DFT results

r2SCAN-D4//ωB97X-D3(BJ) gives the gas-phase dissociative electron attachment e⁻ + Ru(allyl)I → RuI⁻ + allyl (remark: not checked against measurements) a thermochemical threshold energy at 0 K of 1.55 eV.

CCSD(T)//ωB97X-D3(BJ) gives the gas-phase dissociative electron attachment e⁻ + WO2(OH)2 → WO(OH)2⁻ + O (remark: not checked against measurements) a thermochemical threshold energy at 0 K of 6.07 eV.

CCSD(T)//ωB97X-D3(BJ) predicts that the gas-phase dissociative ionization e⁻ + InEtCl2 → InCl2 + C2H5⁺ + 2 e⁻ (remark: not checked against measurements) has a thermochemical threshold energy at 0 K of 10.63 eV.

r2SCAN-D4//ωB97X-D3(BJ) gives the gas-phase dissociative ionization e⁻ + GaH3(NCMe) → GaH3 + MeCN⁺ + 2 e⁻ (NCMe: acetonitrile) (remark: not checked against measurements) a thermochemical threshold energy at 0 K of 12.33 eV.

r2SCAN-D4//ωB97X-D3(BJ) predicts that the gas-phase reaction e + C3F6 → CF3CCF2⁺ + F + 2e with rearrangement of the fragment ion (parent molecule: hexafluoropropene) has a thermochemical threshold energy at 0 K of 12.59 eV.

B2GP-PLYP-D3(BJ)//ωB97X-D3(BJ) predicts that the gas-phase dissociative electron attachment e⁻ + SnMeI2 → SnI2 + CH3⁻ (remark: not checked against measurements) has a thermochemical threshold energy at 0 K of 1.04 eV.

r2SCAN-D4//ωB97X-D3(BJ) gives the gas-phase dissociative electron attachment e⁻ + dmae → (CH3)2NCH2CH2 + O⁻ (parent molecule: 2-dimethylaminoethoxyl radical) (remark: not checked against measurements) a thermochemical threshold energy at 0 K of 2.72 eV.

B2GP-PLYP-D3(BJ)//ωB97X-D3(BJ) gives the CFCl + Br⁻ channel of DEA to gaseous CFClBr (remark: not checked against measurements) a thermochemical threshold energy at 0 K of -1.33 eV.